At the r2SCAN molecular dynamics level, a recoiling W atom in WS2 (2H polytype, bonded to 6 S, 150-atom cell at 0 K, at r2SCAN+rVV10's lattice, kicked about 3° off [10-10], 65° from pointing at a bonded neighbour, on a line that passes 1.4 Å from the W atom 2.8 Å ahead) (remark: not checked against measurements; the damage lies in a narrow window, as a stronger kick left none) shows a displacement threshold energy E_d for creating a stable defect of any kind of 34.2 eV.
At the RPBE//rev-vdW-DF2 level, CH3NHCH2 on the Co/Si-terminated (110) surface of CoSi2 (remark: the same calculation in rev-vdW-DF2 missed its lab check) shows a formation energy referenced to gas-phase CH4, NH3 and H2 of 2.01 eV.